DFT results

gaseous TaBr, name: tantalum monobromide / B2GP-PLYP-D3(BJ)//ωB97X-D3(BJ) (remark: not checked against measurements; includes a large, rough spin-orbit shift; a ground state's spin is unsure; spin-contaminated) / vertical ionization energy: 7.36 eV / adiabatic ionization energy: 7.30 eV
InAs (F-43m) at a substitutional Cd doping level of 6.6×10²⁰ cm⁻³ (In-site dopant fraction x = 3.7%), periodic dopants (q = 0), undoped r2SCAN+rVV10 cell / r²SCAN (remark: not checked against measurements) / change from spin-orbit coupling in the Fermi level's depth in the band (undoped host with as many holes in rigid bands): 0.097 eV
silicon dangling bond backed by one germanium, one oxygen and one silicon atom near the interface of HfO2/SiO2 on Si0.5Ge0.5(001) strained to the silicon lattice, 0.6 Å into the Si0.5Ge0.5 from interface 1, its upper (001) face against SiO2 / r²SCAN (remark: one site in one model; the same calculation in HSE06 failed its lab check on Si and SiC) / effective correlation energy U (charge 0): 0.86 eV
Ca4In2N (No. 141), DFT-r2SCAN optimised crystal structure / PBEsol + Boltzmann transport with a constant relaxation time (remark: the same calculation in r2SCAN missed its lab check on Hall coefficients for a constant mean free path; so anisotropic that a polycrystal's value can lie far from the mean) / ordinary weak-field Hall coefficient at 295 K (negative if electron-like) (field along a): 14.9 ×10⁻¹⁰ m³/C / ordinary weak-field Hall coefficient at 295 K (negative if electron-like) (field along c): 2.91 ×10⁻¹⁰ m³/C / ordinary weak-field Hall coefficient at 295 K (negative if electron-like) (averaged over directions): 10.9 ×10⁻¹⁰ m³/C
asymmetric 21.8° grain boundary (1 -5 3)/(1 -17 5) (Σ21) in fcc Al / RPBE (remark: not checked against measurements; sensitive to the k-points) / grain boundary energy: 0.42 J/m²
the aqueous cleavage of the Sc-O bond of Sc(OH)2(H2O)-OSc(OH)2(H2O) (a cluster model of Sc2O3) by HF2⁻, 3 further explicit waters, etchant at 1 mol/L, a path on which the metal first binds the new group / r2SCAN-D4/SMD//B3LYP-D4 (remark: this method missed its lab check; the change with temperature is unreliable; the metal has fewer neighbors than in many solids, so may react far more easily than its film; the metal may hold too few waters; ωB97M-V's barriers on metals are below measured ones; forms with a further bridge, which can be much lower, were left out) / log10 of the Eyring rate per bond in s⁻¹ (80 °C, 1 mol/L of etchant): 6.0
amorphous Al2O3 film surface with an areal OH density of 7.2/nm², reaction MoF6 → MoF5* + F* at a full inhibitor layer of butylphosphonic acid (bound by BuPO3H2 + OH* → PC4H10O3* + H2O; 5.4 per nm²), less one molecule per cell,, lateral cell area: 1.11 nm² / HSE06-D3(BJ)//r2SCAN+rVV10 (remark: not checked against measurements; one patch of a glass that a learned potential made; the reference layer relaxed to a lower form; the slab has a lower form) / reaction energy (from the separated reactants to the adsorbed products): -0.99 eV
the (41-51) twin boundary in WC-type WC / r²SCAN / shortest C-C distance: 1.46 Å / shortest C-W distance: 2.07 Å / shortest W-W distance: 2.62 Å
wurtzite Al0.67Sc0.33N with La on 16.7% of the cation sites, (0001) film at +2% biaxial strain, one quasi-random Al24Sc16La8N48 cell, single domain / LDA (remark: not checked against measurements) / elastic constant C11: 202 GPa / elastic constant C12: 124 GPa / elastic constant C13: 115 GPa / elastic constant C33: 165 GPa / elastic constant C44: 81 GPa
NiAl (No. 221), freestanding 1.29-nm-thick (100)-oriented thin film, 9 atomic planes, Al termination on each side, ordered Cl adsorption on the top surface at 6.1 atoms nm⁻² / r²SCAN (remark: not checked against measurements) / adsorption energy per Cl atom (against ½ Cl2, negative if bound, without zero-point energy): -2.84 eV
O_i in a-InGaZnO4, at a site where it rests at charge 0 as a peroxide ion, with O bonded to Ga at 1.98 Å, Zn at 2.23 Å, In at 2.25 Å, and O bonded to Ga at 1.97 Å, Zn at 2.43 Å / HSE06 (relaxed in HSE06) (remark: a learned potential made the glass; not checked against measurements, and a related check on crystals missed; one site in one model) / effective correlation energy U: -0.13 eV
Ru in place of one Mo atom 5.2 Å below the Mo(111) surface / rev-vdW-DF2 (remark: this method missed its lab check on pure metals) / substitution energy (Ru taken from solid Ru, Mo returned to solid Mo): 0.56 eV
amorphous In-Ga-Zn oxide (In:Ga:Zn = 1:3:6), In atom (bonded to 6 O; 2.55 Å from the defect) at an O vacancy holding one H (charge -1; as H on metal; the missing O was bonded to 2 In, 1 Ga and 1 Zn; nearest metals In at 2.0 Å, Zn at 2.0 Å, Ga at 2.5 Å, In at 2.6 Å and Zn at 3.1 Å) / HSE06 on r2SCAN geometries (remark: such values missed their lab check, which had only other elements; a learned potential made the glass; the structure isn't a minimum in HSE06; metals trap two of the electrons, and in HSE06 such forms are almost never as stable as charge +1; includes a lasting rearrangement of the glass) / quadrupole coupling C_Q of ¹¹⁵In: 197 MHz
O_N substitution in the TaN(001)/amorphous HfO2/TaN(001) sandwich containing 4.8 extra O per nm², electrode site coordinated to 6 Ta, 4.4 Å in from interface 1, density per area 8.0×10¹³ cm⁻² / GGA-PBEsol (remark: one site in one model; only its sign was checked against measurements) / shift of the electron barrier (positive if the effective work function rises): 0.00 eV
O-transfer step from adsorbed CCHCHCCHC(C)O to the Rh(211) surface, CCHCHCCHC(C)O* → CCHCHCCHCC* + O* / harmonic transition-state theory on r2SCAN+rVV10//rev-vdW-DF2 (remark: the same calculation in rev-vdW-DF2 missed its lab check on barriers; the slab's lower magnetic state isn't used) / log10 of the forward rate constant in s⁻¹ (200 °C): 3.9 / log10 of the forward rate constant in s⁻¹ (300 °C): 5.6 / log10 of the forward rate constant in s⁻¹ (400 °C): 6.8 / log10 of the backward rate constant in s⁻¹ (300 °C, per site at unit coverages): 2.4
amorphous SiCN:H with a hydrogen content of 39 at.% (simulation cell Si36N22C28H54), reaction Si-CH3 + H2O → Si-OH + CH4 of one molecule with one Si-CH3 bond, attack on Si (linked to 1 H, 3 C) with C leaving (linked to 3 H, 1 Si, at 105°/113°/114° to the breaking bond), for one representative linkage of 1.87 Å / PBE0-D3(BJ) on r2SCAN+rVV10 geometries (remark: barely checked against measurements; the glass is a bond-switching model; probably about 0.2 eV too low, to judge by coupled cluster on molecules) / transition-state energy (relative to the free gas and the empty glass): 2.05 eV / activation barrier (from the molecule's lowest state beside the bond): 2.46 eV
reaction 3 Mo(PF3)6(g) + 2 SiHCl3(g) → Mo3Si(s) + SiCl4(g) + 18 PF3(g) + 2 HCl(g) / ωB97M(2) with measured sublimation enthalpies and rev-vdW-DF2's formation energy of the solid (remark: the same calculation in ωB97M-V missed its lab check) / reaction enthalpy at 298 K: 9.24 eV
a-Si3N4 with an areal density of 4.3 per nm² for NH2 and 4.3 per nm² for NH, H2O adsorbed on a full inhibitor layer of benzotriazole (bound by benzotriazole + NH2* → C6H4N3* + NH3; 3.4 per nm²), lateral cell area: 1.16 nm² / transition-state theory on rev-vdW-DF2//r2SCAN+rVV10 (remark: r2SCAN+rVV10 missed its lab check on layers' densities and losses; one patch of a glass that a learned potential made; the slab has a lower form) / Arrhenius activation energy of molecular desorption (250 °C): 0.46 eV / log10 of the rate constant of molecular desorption in s⁻¹ (150 °C): 10.2 / log10 of the rate constant of molecular desorption in s⁻¹ (250 °C): 11.3 / log10 of the rate constant of molecular desorption in s⁻¹ (350 °C): 12.0 / log10 of the rate constant of molecular desorption in s⁻¹ (450 °C): 12.5
the aqueous cleavage of the Si-O bond of Si(OH)2-O in the ring Si(OH)2O(Si(OH)2O)3 (a cluster model of SiO2) by OH⁻, 3 further explicit waters, etchant at 1 mol/L, associative path / ωB97M-V/C-PCM//B3LYP-D4 (remark: this method missed its lab check) / Gibbs energy of the reactant complex relative to the separated reactants (25 °C): -57.7 kJ/mol / Gibbs energy of the first transition state relative to the separated reactants (Si-O forms and H transfer, 25 °C): -12.1 kJ/mol / Gibbs energy of the intermediate relative to the separated reactants (adduct, 25 °C): -20.9 kJ/mol / Gibbs energy of the second transition state relative to the separated reactants (Si-O breaks, 25 °C): -9.0 kJ/mol / Gibbs energy of the product complex relative to the separated reactants (25 °C): -42.1 kJ/mol
surface-bound CuH on aluminum-terminated θ-CuAl2(001) / RPBE//rev-vdW-DF2 (remark: the same calculation in rev-vdW-DF2 missed its lab check) / formation energy (against Cu(s) and H2(g)): -0.03 eV
4H-SiC, point defect Er_Si, 4H, Si(k) site, q = -1, defect concentration 1×10²⁰ cm⁻³, T = 300 K, RTA, free-carrier scattering neglected / r2SCAN + T-matrix and Boltzmann transport (remark: this method missed its lab check on dopants that give free carriers; the defect's scattering is probably a little low) / phonon frequency (below which 50% of the heat is carried): 5.8 THz / phonon mean free path (below which 50% of the heat is carried): 86 nm
a-InGaO (In:Ga = 1:1), Ga atom (with a share of the trapped electrons; neighbours O at 1.88, 1.90 and 1.96 Å; nearest metal Ga at 2.43 Å; 3.1 Å from the defect) at interstitial H (charge -1; as a hydroxyl; nearest metals Ga at 2.4 Å, In at 2.6 Å, Ga at 2.9 Å, Ga at 3.0 Å and Ga at 3.1 Å) / r²SCAN (remark: a learned potential made the glass; metals trap two of the electrons, and in HSE06 such forms are almost never as stable as charge +1; includes a lasting rearrangement of the glass) / gain of s electrons in the atom's sphere (relative to the same atom without the defect): 0.13
gas-phase reaction ZrF4(SMe2) → ZrF4 + Me2S / ωB97M-V//PBE0-D3(BJ) (remark: not checked against measurements) / bond dissociation enthalpy at 298 K: 68.9 kJ/mol / Gibbs energy of reaction at 298 K and 1 bar: 27 kJ/mol / Gibbs energy of reaction at 500 K and 1 bar: -4 kJ/mol / Gibbs energy of reaction at 700 K and 1 bar: -34 kJ/mol
AlN(10-10), with one NH2 on each top Al and one H on each top N, after replacing 6.5 NH2 per nm² by Cl, 0.93 nm² cell / rev-vdW-DF2//r2SCAN+rVV10 / shift of the vacuum level from the unmodified surface (against the potential deep in the slab): 2.36 eV
loss of one H atom from adsorbed HCHO to the surface, forming HCO* and H*, on Al-terminated RuAl(100) / RPBE//rev-vdW-DF2 / activation barrier from the adsorbed reactant: 0.86 eV / energy of the transition state relative to the gas-phase reactant: -0.56 eV
subsurface N_i in MoSi2(112) (tetragonal, Si termination), N coverage of 1.2 atoms/nm², most favorable site at most 2.15 Å beneath the surface / rev-vdW-DF2 (remark: this method missed its lab check on pure metals) / absorption energy (N taken from gaseous NH3 minus 3/2 H2, negative if exothermic): 1.70 eV / energy relative to N on the surface: 1.80 eV
surface reaction CO2(a) → CO(a) + O(a) on Ir(111) at a pre-existing CO coverage of 5.8 nm⁻², simulation cell of 1.03 nm² in the surface plane / rev-vdW-DF2 / O-C distance in the transition state (breaking bond): 1.81 Å / magnitude of the transition state's imaginary frequency (rigid slab): 397 cm-1 / net Bader charge on the adsorbate in the transition state: -0.74 e / zero-point correction to the forward barrier: -0.06 eV
bare W(110) versus amorphous Ta2O5 with 4.7 OH per nm², initial uptake of tetrakis(dimethylamido)hafnium after the inhibitor trimethoxy(propyl)silane (100 Pa; a layer with a one-molecule gap in each cell wherever it stays), precursor at 10 Pa / transition-state theory on optB88-vdW//r2SCAN+rVV10 (no better than guessing on published processes) (remark: r2SCAN+rVV10 missed its lab check on sticking probabilities; first steps on ideal surfaces, not a film's selectivity; one patch of a glass that a learned potential made; the slab has a lower form; this approach missed its lab check on selectivity; uptake on Ta2O5 may be too high) / log10 of the uptake rate on W(110) over that on Ta2O5 (150 °C): 0.0
aqueous reaction HF + H9FN6Si4 (SMILES F[Si]12N[SiH]3N[SiH](N[SiH](N3)N1)N2) → H10F2N6Si4 (SMILES N[SiH]1N[SiH]2N[SiH](N1)N[Si](F)(F)N2), 1 M undissociated species in pure water, implicit solvent only / ωB97M-V/C-PCM//B3LYP-D4 (remark: checked against only a few measurements) / Gibbs energy of reaction at 25 °C: -134.0 kJ/mol
dissociation of an isolated PH(CF3) molecule into P(CF3) and H⁻ upon capture of a free electron / PBE0-D3(BJ)//ωB97X-D3(BJ) (remark: not checked against measurements) / thermochemical threshold energy at 0 K: 2.62 eV
strontium- and silicon-codoped wurtzite GaN, with 8.33% and 8.33% of cation sites occupied, respectively, zero pressure, one Ga40Sr4Si4N48 SQS / r²SCAN (remark: not checked against measurements) / electromechanical coupling kt²: 2.2 %
the gas-phase dissociative electron attachment e⁻ + NbF4(NHMe) → NbF4⁻ + NHMe / r2SCAN-D4//ωB97X-D3(BJ) (remark: not checked against measurements) / thermochemical threshold energy at 0 K: 1.98 eV